Computed values

orthorhombic LaAgOS (Pcca, #54)
functional: DFT (r2SCAN)
average atomic basin volume of silver from Bader analysis: 19.4 Å^3
average atomic basin volume of lanthanum from Bader analysis: 19.5 Å^3
average atomic basin volume of oxygen from Bader analysis: 13.0 Å^3
average atomic basin volume of sulfur from Bader analysis: 25.5 Å^3

triclinic Cu$_{2}$WO$_{4}$ (P$\bar{1}$, #2)
functional: DFT (r2SCAN)
stiffness coefficient c$_{44}$: 24.4 GPa
stiffness coefficient c$_{55}$: 26.7 GPa
stiffness coefficient c$_{66}$: 27.4 GPa
stiffness coefficient c$_{14}$: -0.1 GPa
stiffness coefficient c$_{15}$: -14.6 GPa
stiffness coefficient c$_{16}$: -35.2 GPa

C13H19NO5 (P21)
functional: r2SCAN+rVV10
average atomic basin volume of carbon from Bader analysis: 8.4 Å^3
average atomic basin volume of hydrogen from Bader analysis: 6.0 Å^3
average atomic basin volume of oxygen from Bader analysis: 15.8 Å^3
average atomic basin volume of nitrogen from Bader analysis: 11.1 Å^3

CrMn6Co5 (Cmmm)
functional: DFT (r2SCAN)
enthalpy of formation: -0.15 eV/atom

tetragonal Ba$_{2}$Ag$_{3}$AlGe$_{4}$ (P$\bar{4}$m2, #115)
functional: DFT (r2SCAN)
interband imaginary permittivity ε″ at 0.5 eV: 55
interband imaginary permittivity ε″ at 0.75 eV: 26
interband imaginary permittivity ε″ at 1 eV: 16
interband imaginary permittivity ε″ at 1.25 eV: 10
interband imaginary permittivity ε″ at 1.5 eV: 10
interband imaginary permittivity ε″ at 2 eV: 12

monoclinic Hg$_{3}$VS$_{2}$F$_{6}$ (C2/m, #12)
functional: r2SCAN+U+rVV10
hole effective mass along b: 2.2 m_e
hole effective mass along a direction 22° from [101]: 7.3 m_e

tetragonal La$_{2}$Ir (P4$_{2}$/mnm, #136)
functional: DFT (r2SCAN)
density of states at the Fermi energy including spin-orbit interaction: 0.80 per eV per atom
E$_{coh}$ with spin-orbit coupling: 5.35 eV/atom

hcp Co
functional: DFT (r2SCAN)
density of states at the Fermi energy: 0.79 per eV per atom